DFT results

## Ru₂HoSi₂ (I4/mmm, #139)
PBEsol+SOC results
magnetic moment: 0.73 μB/atom

## thortveitite-type Co₂As₂O₇ (110), 5.0 Å slab
HISS results
magnetic moment: 0.55 μB/atom

## rutile VO₂ (110) (P4₂/mnm, #136), 12.8 Å slab
HSE results
magnetic moment: 0.33 μB/atom

## Co3AuSn2, (10-10) film, about 11 Å thick (on the ordered crystal's own axes), with Bi for the outermost Sn
GGA-PBEsol results
magnetic moment: 0.36 μB/atom

## tetragonal MoO₂
SCAN+rVV10 results
magnetic moment: 0.67 μB/atom

## TaTiO₄ (001) (P2/c, #13), 7.5 Å slab
HSE results
magnetic moment: 0.17 μB/atom

## MgMnGe (P4/nmm)
GGA-PBEsol results
magnetic moment: 0.63 μB/atom

## CuPtCo (100) (I4mm, #107), 4.0 Å slab
PBEsol+SOC results
magnetic moment: 0.71 μB/atom

## VCl₃ (C2/m, #12)
r2SCAN+D3(BJ) results
magnetic moment: 0.50 μB/atom

## Ni₅Pt₄ (100) (I4/mmm, #139), 7.8 Å slab
HSEsol results
remark: doubtful: the cells may be in different spin or electronic states, so their differences needn't come from the stated change
magnetic moment: 0.76 μB/atom

## HfFe₂F₈ (110) (I-42m, #121), 10.4 Å slab
r²SCAN results
magnetic moment: 0.73 μB/atom

## VInO₄, thin (001)-oriented layer, t ≈ 7 Å, outermost O atoms replaced with Se
LDA results
magnetic moment: 0.10 μB/atom

## NiLi₂O₂, thin (0001)-oriented layer, ca. 10 Å thick
HSE results
magnetic moment: 0.40 μB/atom

## Ni₂W (10-10) (P6/mmm, #191), 3.5 Å slab
HSE results
magnetic moment: 0.75 μB/atom

## Cu₂Co (001) (I4/mmm, #139), 5.5 Å slab
LDA results
magnetic moment: 0.56 μB/atom

## Ni₅Pt₃ (P4/mmm, #123)
GGA-PBEsol results
magnetic moment: 0.52 μB/atom

## Pd₁₀Mn (001) (C2/m, #12), 17.7 Å slab
r²SCAN results
magnetic moment: 0.70 μB/atom

## CrKS₂ (11-20) (P-3m1, #164), 3.6 Å slab
HSE06+SOC results
magnetic moment: 0.75 μB/atom

## AuMnO₃ (P2₁/m, #11)
HISS results
remark: not the ground state
magnetic moment: 0.80 μB/atom

## EuCd2Sb2 (P-3m1), (0001) surface, 22.3 Å film
HSE results
magnetic moment: 1.40 μB/atom

## Co2Ni3 (C2/m)
GGA-PBEsol results
magnetic moment: 1.04 μB/atom

## MgY2Se3, (001) film, about 9 Å thick (on the ordered crystal's own axes), with Dy for the outermost Y
GGA-PBEsol results
magnetic moment: 1.46 μB/atom

## Pt₂FeW (P4/mmm, #123)
WC results
magnetic moment: 0.82 μB/atom

## perovskite CoNaF₃ (100), 8.4 Å slab
GGA-PBEsol results
remark: not the ground state
magnetic moment: 0.60 μB/atom